Computed values

- CdZn3O4 [P3m1]: r²SCAN mean Bader charge (Cd) 1.18 e, mean Bader charge (Zn) 1.28 e, mean Bader charge (O) -1.26 e
- CaLaRhAu [Amm2, #38]: r²SCAN energy of formation -0.78 eV/atom
- ScHf3C2Se2 [P3m1, #156]: r²SCAN plasma frequency 3.16 eV, rms Fermi velocity 4.34 ×10⁵ m/s, resistivity times mean free path 22.1 ×10⁻¹⁶ Ω m², lowest plasma frequency 1.94 eV, highest plasma frequency 3.62 eV, resistivity times mean free path along best axis 17.4 ×10⁻¹⁶ Ω m²
- CoPd [R-3m]: r²SCAN absorption of a small sphere in water (400 to 700 nm) 13 μm²/μm³, absorption of a small sphere in water (700 to 1350 nm) 3.4 μm²/μm³
- MgSc2Se3 [Immm, #71]: r²SCAN mean Bader charge (Mg) 1.69 e, mean Bader charge (Sc) 1.58 e, mean Bader charge (Se) -1.62 e
- Rb3CeEr2S6 [C2/m]: r2SCAN+rVV10 shifted to the HSE06 gap (remark: 4f levels left out) onset of direct absorption at 1 per μm 3.22 eV, calculated onset above band gap 0.24 eV, onset of direct absorption at 10 per μm 5.48 eV, direct absorption at 589 nm 0.00 per μm, efficiency of an ideal solar cell 0.5 μm thick by direct absorption 2.2 %
- CsHgTe [Immm, #71]: r2SCAN+rVV10 shifted to the HSE06 gap calculated onset above band gap 0.01 eV, onset of direct absorption at 10 per μm 2.10 eV, direct absorption at 589 nm 10 per μm, efficiency of an ideal solar cell 0.5 μm thick by direct absorption 31.4 %
- Sc3CuN [Imma, #74]: r²SCAN interband ε2 (3 eV) 11, interband ε2 (5 eV) 8.2